## amorphous InGaZnO4, O atom (of a hydroxyl; neighbours In at 2.12 Å (which has 6 O), In at 2.13 Å (6 O); H at 0.963 Å; 0.96 Å from the defect) at interstitial H (charge +1; as a hydroxyl; nearest metals In at 2.6 Å, In at 2.7 Å, Ga at 3.0 Å, Ga at 3.0 Å and Zn at 3.4 Å)
LAK ΔSCF on r²SCAN geometries results
remark: a learned potential made the glass; without the cell's charged background, about 0.2 eV higher per unit of positive charge
core-level O 1s binding-energy shift (relative to its element's mean in the defect-free film): 0.87 eV